* Si(110) fully terminated by H, one per topmost Si atom, versus a-SiO2 bearing 4.1 OH nm⁻², initial uptake of Mo(CO)6 with no inhibitor, gas-phase precursor at a pressure of 10 Pa: transition-state theory on HSE06-D3(BJ)//r2SCAN+rVV10 (no better than guessing on published processes) (remark: r2SCAN+rVV10 missed its lab check on sticking probabilities; first steps on ideal surfaces, not a film's selectivity; one patch of a glass that a learned potential made; the slab has a lower form; this approach missed its lab check on selectivity) log10 of the uptake rate on H-terminated Si(110) over that on SiO2 (150 °C) -7.9, log10 of the uptake rate on H-terminated Si(110) over that on SiO2 (250 °C) -6.2, log10 of the uptake rate on H-terminated Si(110) over that on SiO2 (350 °C) -5.0